Formula & Symmetry & System & Theory & Remark & Result & lab value \\
\hline
YCoAl$_{2}$ & No. 63 & - & hybrid DFT (HSE06) & - & lowest optical phonon at the zone centre (negative if imaginary) 111.4 cm⁻¹ & - \\
Ca$_{5}$B$_{3}$O$_{9}$F & No. 8 & +1.5% [010] uniaxial strain & DFT (r2SCAN) & - & lowest optical phonon at the zone centre (negative if imaginary) 40.58 cm⁻¹; mean electronic relative permittivity 2.781; long-wavelength refractive index (mean over directions) 1.668 & - \\
Pd2Te2IBr3 & Pm & - & rev-vdW-DF2 & - & lowest optical phonon at the zone centre (negative if imaginary) 21.88 cm⁻¹ & - \\
VMo$_{2}$Mn & No. 216 & - & vdW-DF3-opt2 & - & lowest optical phonon at the zone centre (negative if imaginary) 206.8 cm⁻¹ & - \\
Cu3AsSe4 & I-42m & +1.6% uniaxial strain along [001], other dimensions held & DFT (r2SCAN) & - & lowest optical phonon at the zone centre (negative if imaginary) 64.59 cm⁻¹ & - \\
CuAgHgSnS$_{4}$ & No. 82 & - & PET-MAD-S 1.6 (machine-learned potential) & - & lowest optical phonon at the zone centre (negative if imaginary) 30.88 cm⁻¹ & - \\
PbMgZn$_{2}$Se$_{2}$Te$_{2}$ & No. 8 & - & DFT-PBEsol & - & lowest optical phonon at the zone centre (negative if imaginary) 43.72 cm⁻¹; mean electronic relative permittivity 11.24; long-wavelength refractive index (mean over directions) 3.352 & - \\
AuPbBi & No. 216 & at the lattice parameters of AuSnBi & PBEsol+SOC & - & lowest optical phonon at the zone centre (negative if imaginary) 81.04 cm⁻¹ & - \\
SrPb3Se4 & Cmmm & - & DFT (r2SCAN) & - & lowest optical phonon at the zone centre (negative if imaginary) 24.40 cm⁻¹ & - \\
CoPtSi2 & Pmc21 & - & PET-OMat-S (machine-learned potential) & - & lowest optical phonon at the zone centre (negative if imaginary) 81.43 cm⁻¹ & - \\
magnesium aluminium oxide & No. 63 & under uniaxial strain of +2.25% in the [100] direction, other dimensions fixed & DFT-PBEsol & - & lowest optical phonon at the zone centre (negative if imaginary) 102.1 cm⁻¹; mean electronic relative permittivity 3.364; long-wavelength refractive index (mean over directions) 1.834 & unstrained MgAl2O4 (Fd-3m): electronic permittivity 2.95 (square of refractive index, labelled sodium D line); unstrained MgAl2O4 (spinel, Fd-3m): refractive index 1.719 (at 589 nm, natural mineral) \\
Li$_{2}$GaO$_{2}$F & No. 164 & - & PET-OMAD-S (machine-learned potential) & - & lowest optical phonon at the zone centre (negative if imaginary) 124.1 cm⁻¹; mean lattice thermal conductivity at 300 K 7.300 W/(m K); lattice thermal conductivity across the c axis at 300 K 9.097 W/(m K); lattice thermal conductivity along the c axis at 300 K 3.706 W/(m K); mean lattice thermal conductivity at 300 K with a single isotope of each element 7.345 W/(m K) & - \\
TlNiF$_{6}$ & No. 148 & - & DFT-PBEsol & - & lowest optical phonon at the zone centre (negative if imaginary) -118.1 cm⁻¹ & - \\
Ti4Si3GeSe4 & I-42m & on the lattice of Ti4Si3GeTe4 & DFT-PBEsol & doubtful: differences from other cells or methods may come from unequal k-meshes, smearings or other settings & lowest optical phonon at the zone centre (negative if imaginary) 93.24 cm⁻¹ & - \\
NaGeP & No. 156 & - & PET-OMat-S+D3(BJ) (machine-learned potential) & - & lowest optical phonon at the zone centre (negative if imaginary) 107.8 cm⁻¹ & - \\
beta-elemental tin & - & +0.8% isotropic strain within the (100) plane & MACE-MPA-0 (machine-learned potential) & - & lowest optical phonon at the zone centre (negative if imaginary) 47.44 cm⁻¹ & - \\